Simulation summary

Formula; Space group; Theory; Result
KInO2; R-3m; HSE; "computed least direct gap 3.87 eV; density 5.33 g/cm³; energy above competing phases -91 meV/atom"
Cs3GaF6; Fm-3m; HSE; computed least direct gap 8.31 eV
Bi1 Cl1 Sr2; R-3m; HSE; computed least direct gap 1.15 eV